At the HSE level, the Ga2AlAsSb2 (1 0 0) surface (Imm2) (slab thickness = 8.5 Å) shows an ionization energy of 5.08 eV.
At the GGA-PBE level, the rhombohedral LiNbO3 (11-20) surface (R3c) (slab thickness = 7.7 Å) shows an ionization energy of 7.24 eV.
According to PBE+D3(BJ), a sheet of SbGaSe2Te (R3m) (layer count 1) (remark: doubtful) has an ionization energy of 4.41 eV.
According to LDA, the Pb5S3SeTe (11-20) surface (R3m) (slab thickness = 6.4 Å) has an ionization energy of 4.76 eV.
At the LDA level, the InGaAl2N4 (0 1 0) surface (Cm) (slab thickness = 8.1 Å) shows an ionization energy of 5.76 eV.
According to MS2, a sheet of W2S3Se (P2/m) (1 layer) (remark: doubtful) has an ionization energy of 5.85 eV.
At the GGA-PBEsol level, a sheet of InGaSSe shows an ionization energy of 5.85 eV.
At the PBE0@PBE level, the (10-11) surface of hexagonal La2O2S (P-3m1) (6.2 Å film) shows an ionization energy of 5.84 eV.
At the HSE06@PBE level, the (110) surface of stishovite (SiO2) (P42/mnm) (8.9 Å film) shows an ionization energy of 9.10 eV. When SiO2 (amorphous) is measured, the ionisation energy is 9.4 eV.
At the GGA-PBEsol level, the (110) surface of 3C-SiC (F-43m) (6.2 Å film, hydrogen-capped) shows an ionization energy of 5.15 eV.
At the HSE06@PBE level, the AlBNP (11-20) surface (P3m1) (slab thickness = 9.5 Å) shows an ionization energy of 5.49 eV.
At the r²SCAN level, a sheet of O1-NiO2 (thickness of 2 layers) shows an ionization energy of 8.62 eV.